Calculations on a freestanding (010)-oriented monoclinic Hf₀.₅Zr₀.₅O₂ (P21/c) thin film with a thickness of 6 cation layers (Hf and Zr in alternate planes, with 2 × (O replaced by NH) on each face per 27 Å² cell) with r2SCAN+rVV10 (remark: not checked against measurements; sensitive to the arrangement of H; the k-mesh can miss a band edge) yield an ionisation potential averaged over the two faces of 5.70 eV, an EA (average of both surfaces) of 1.85 eV and a calculated energy gap (counting any surface states) of 3.86 eV. With HSE06 on r2SCAN+rVV10 geometries, we obtain for a freestanding (010)-oriented monoclinic ZrO₂ (P21/c) thin film with a thickness of 2 cation layers (bare) (remark: this method missed its lab check; it may have no barrier to the lower form; only metastable; the k-mesh can miss a band edge) an IE from the bulk valence band edge (higher-E_vac face) of 8.32 eV and an ionisation potential from the bulk valence band maximum at the lower-vacuum-level face of 8.31 eV. Calculations on a freestanding (001)-oriented monoclinic HfO₂ (P21/c) thin film with a thickness of 6 cation layers (at +1.5% biaxial strain, bare) with r2SCAN+rVV10 (remark: not checked against measurements; the k-mesh can miss a band edge) yield an ionisation potential averaged over the two faces of 7.26 eV, an EA (average of both surfaces) of 3.10 eV and a calculated energy gap (counting any surface states) of 4.16 eV.